DFT results

[r2SCAN+rVV10] strontium lead oxide SrPbO3 [C2/m]: mean electron mass = 0.33 m_e
[DSH] 15R-ZnS [R3m], under uniaxial strain of -4.5% in the [1-100] direction: calculated band gap = 3.9 eV; vs measured: unstrained ZnS (zinc blende, F-43m): band gap 3.68 eV (direct, bulk)
[HSE] α-Ga2O3 [R-3c]: calculated band gap = 4.6 eV; vs measured: band gap 5.1 eV (α, corundum)
[LDA] ordered In0.25Al0.75Sb0.75As0.25 [P3m1]: lowest optical phonon at the zone centre (negative if imaginary) = 33.14 cm⁻¹
[r²SCAN] tin lead oxide Sn3Pb5O12 [P1], under biaxial strain of +1% in the (001) plane, other dimensions fixed: lowest optical phonon at the zone centre (negative if imaginary) = 42.64 cm⁻¹
[r²SCAN] ordered Ga0.5Al0.5N [Pmn2_1], under biaxial strain of -4.5% in the (001) plane, other dimensions fixed: mean distance to the nearest neighbour = 1.838 Å, shortest distance from Ga to its first shell of neighbours = 1.877 Å, longest distance from Ga to its first shell of neighbours = 1.904 Å
[r²SCAN] lead cadmium telluride Pb4CdTe5 [I4/m]: energy of formation = -0.5 eV/atom
[HSE] TiZrCN [R3m]: volume = 11 Å³/atom